{"compound": "theta-tantalum nitride", "system": "vacancy-Ni pair (VTa–NiTa), in the lowest form on its migration path", "method": "r2SCAN", "remark": "a rival form or path lies close; not checked against measurements", "defect relaxation volume [Å3]": -4.1}
{"compound": "wurtzite beryllium oxide", "space_group": "No. 186", "system": "vacancy-B pair (VBe–BBe), in its lowest form at each charge", "method": "r2SCAN", "remark": "not checked against measurements", "relaxation volume of the defect with charge 0 [Å3]": -0.7, "strain derivative of the formation energy in charge state 0 under tensile biaxial strain in the (001) plane [meV/%]": -12, "lowest slope of formation energy vs. tensile strain among defect orientations, uniaxial stress along [100], charge 0 [meV/%]": -9, "strain derivative of the defect formation energy for uniaxial stress along [100] (tensile strain positive), charge state 0, maximum over defect orientations [meV/%]": -2}
{"compound": "α-quartz GeO2", "space_group": "P3121", "system": "interstitial Mg, in the lowest form on its migration path", "method": "r2SCAN", "remark": "a rival form or path lies close; not checked against measurements", "charge-state +2 relaxation volume, Fermi level pinned to the valence band edge [Å3]": 3.4, "defect relaxation volume in charge state +2 at EF = E_CBM [Å3]": 16.8}
{"compound": "4H-silicon carbide", "space_group": "No. 186", "system": "vacancy-Mg pair (VC–MgSi), in its lowest form at each charge", "method": "DD-r2SCAN", "remark": "not checked against measurements", "charge-state +1 relaxation volume, Fermi level pinned to the valence band edge [Å3]": 4.2, "defect relaxation volume in charge state +1 at EF = E_CBM [Å3]": 4.7, "linear strain dependence of the formation energy under in-plane biaxial tension on (001), defect charge +1, Fermi level pinned at the valence band edge [meV/%]": -118, "dE_f/dε for uniaxial stress ∥ [100] (ε > 0 in tension, q = +1, EF = E_VBM, min. over orientations) [meV/%]": -63, "max. dE_f/dε over orientations (uniaxial stress ∥ [100], tensile ε > 0, q = +1, EF = E_VBM) [meV/%]": -16}
{"compound": "cubic Y2O3", "space_group": "Ia-3", "system": "interstitial W, in the lowest form on its migration path", "method": "r2SCAN", "remark": "not checked against measurements", "charge-state +2 relaxation volume, Fermi level pinned to the valence band edge [Å3]": 11.0, "defect relaxation volume in charge state +2 at EF = E_CBM [Å3]": 19.7}
{"compound": "cubic gallium arsenide", "system": "Hg dopant on a Ga site (HgGa), in its lowest form at each charge", "method": "DD-r2SCAN", "charge-state -1 relaxation volume, Fermi level pinned to the valence band edge [Å3]": 9.6, "defect relaxation volume in charge state -1 at EF = E_CBM [Å3]": -8.6, "linear strain dependence of the formation energy under in-plane biaxial tension on (001), defect charge -1, Fermi level pinned at the valence band edge [meV/%]": -52, "rate of change of formation energy with axial tensile strain, stress applied along [110] only, charge -1, electron chemical potential at the valence band maximum [meV/%]": -25}
{"compound": "bcc iron", "system": "Ir substitutional (IrFe)", "method": "PBEsol", "remark": "the same calculation in RPBE missed its lab check", "defect relaxation volume [Å3]": 6.0, "rate of change of formation energy with (110) in-plane biaxial tensile strain [meV/%]": -105, "slope of defect formation energy vs. axial tensile strain, uniaxial stress in the [100] direction [meV/%]": -26}
{"compound": "titanium carbide (TiC)", "space_group": "No. 225", "system": "P_i migration, at rest P takes a site of C and pushes that atom out, at the highest saddle for diffusion in three dimensions, P next to 2 C and 1 Ti, host Ti displaced off the lattice sites", "method": "r2SCAN", "remark": "rough, from a coarse k-mesh", "defect relaxation volume [Å3]": 18.4}
{"compound": "rutile tin dioxide", "space_group": "No. 136", "system": "Au dopant on a Sn site (AuSn), in its lowest form at each charge", "method": "r2SCAN", "remark": "not checked against measurements", "charge-state +1 relaxation volume, Fermi level pinned to the valence band edge [Å3]": -3.1, "defect relaxation volume in charge state +1 at EF = E_CBM [Å3]": 5.4, "linear strain dependence of the formation energy under in-plane biaxial tension on (001), defect charge +1, Fermi level pinned at the valence band edge [meV/%]": 73, "rate of change of formation energy with axial tensile strain, stress applied along [100] only, charge +1, electron chemical potential at the valence band maximum [meV/%]": 15}
{"compound": "baddeleyite (zirconia)", "system": "N-Ca pair (NO–CaZr), in its lowest form at each charge", "method": "DD-r2SCAN", "remark": "not checked against measurements", "charge-state +3 relaxation volume, Fermi level pinned to the valence band edge [Å3]": 17.6, "defect relaxation volume in charge state +3 at EF = E_CBM [Å3]": 18.5, "linear strain dependence of the formation energy under in-plane biaxial tension on (001), defect charge +3, Fermi level pinned at the valence band edge [meV/%]": -130, "rate of change of formation energy with axial tensile strain, stress applied along [100] only, charge +3, electron chemical potential at the valence band maximum [meV/%]": -88}
{"compound": "α-Al2O3", "space_group": "R-3c", "system": "Ca on Al's site next to Zr on Al's site, in its lowest form at each charge", "method": "r2SCAN", "remark": "not checked against measurements", "charge-state +1 relaxation volume, Fermi level pinned to the valence band edge [Å3]": 23.4, "defect relaxation volume in charge state +1 at EF = E_CBM [Å3]": 31.4}
{"compound": "zircon-type hafnium silicate", "system": "Y-N pair (YHf–NO), in its lowest form at each charge", "method": "DD-r2SCAN", "remark": "not checked against measurements", "relaxation volume of the defect with charge 0 [Å3]": 11.4}